First-principles data

AlLiMoOs (space group F-43m), biaxially strained by +2.4% in the (001) plane, cell otherwise fixed; PBEsol; calculated VBM–CBM gap 0.0 eV